Computed values

* am-Al2O3 with 7.2 F per nm² of surface, ligand transfer F* + SiCl(CH3)3 → Cl* + SiF(CH3)3, which hands Cl to a top Al atom (originally bonded to 2 O and 2 F), A = 1.11 nm² per surface cell: ωB97M-V//r2SCAN+rVV10 (remark: not checked against measurements; one patch of a glass that a learned potential made; the surface is metastable, as it has a lower form) most strongly bound state energy found, relative to the isolated reactants -1.41 eV, energy change from the most tightly bound state found to the separated products 1.23 eV
* reaction CH3C(O)2CHC(CH)O* + O* → CH3C(O)2CHC(C)O* + OH* on the Ir(100) surface: rev-vdW-DF2 (remark: not checked against measurements) reaction energy for separately adsorbed reactants and products -0.01 eV
* In-Ga-O in the amorphous phase (In:Ga at. ratio 3:1), O atom (bonded to 3 In and 1 Ga; 3.61 Å from the defect) at an O vacancy (charge 0; the missing O was bonded to 3 In and 1 Ga; nearest metals In at 1.7 Å, In at 2.0 Å, Ga at 2.4 Å, In at 2.7 Å and In at 3.6 Å): LAK on r2SCAN geometries (remark: such values missed their lab check; a learned potential made the glass) ¹⁷O C_Q -2.85 MHz
* α-Ga2O3:Cl (R-3c) with Cl_O on 4.17% of O sites, 2.6×10²¹ cm⁻³, periodic dopants in the neutral charge state, lattice vectors of the r2SCAN-relaxed undoped host, spin-orbit effects omitted: DFT-r2SCAN (remark: not checked against measurements) doped-to-undoped band velocity ratio at the Fermi surface, corrected for supercell band folding 0.97, spectral weight of the unfolded band at the Fermi surface 95 %, projection of the band onto Cl atoms at the Fermi surface 2.1 %, contribution of the replaced host atom to the band at the Fermi surface before doping 2.1 %
* rutile (TiO2), Ni replacing Ti, defect charge +2, total spin 1, approximate point group Cs: DD-PBE0 on HSE06 geometries (remark: a lower, rearranged state exists; the ground state is unsure) net spin magnetization summed over all Ni sites 0.01 electrons, net spin magnetization summed over all O sites 2.09 electrons, net spin magnetization summed over all Ti sites -0.10 electrons
* gas-phase reaction V(N(CH3)2)4 + H → V(CH3NCH2)(N(CH3)2)3 + H2: ωB97X-D3(BJ) (remark: a ground state's spin is unsure) entropy of reaction at 298 K and 1 bar 45.1 J/(mol K), ZPE correction to ΔH_rxn -8.1 kJ/mol
* reaction Co(Me-amd)2* → Co(CH3NC(CH2)NCH3)(Me-amd)* + H* on Si-terminated CoSi2(111) precovered with 5.4 CH3 per nm², 1.49 nm² cell, Me-amd: N,N'-dimethylacetamidinate: harmonic transition-state theory on optB88-vdW//rev-vdW-DF2 (remark: the same calculation in rev-vdW-DF2 missed its lab check on clean surfaces' barriers; the surface itself rearranges; an adsorbed state may be short-lived; may be too fast, as any rise to the separated fragments isn't counted) lg(k_fwd/s⁻¹) at 200 °C -0.3, lg(k_fwd/s⁻¹) at 300 °C 1.9, lg(k_fwd/s⁻¹) at 400 °C 3.4
* In-Ga-Zn oxide (amorphous, 2:1:3 metal atomic ratio), O atom (neighbours Ga at 1.91 Å (which has 4 O), Zn at 2.02 Å (4 O), Zn at 2.07 Å (4 O), In at 2.21 Å (6 O)), pristine structure from quench run 3: LAK ΔSCF on r2SCAN geometries (remark: not checked against measurements; a learned potential made the glass) core-electron binding energy shift ΔCEBE of O 1s from the O mean in the defect-free film 0.18 eV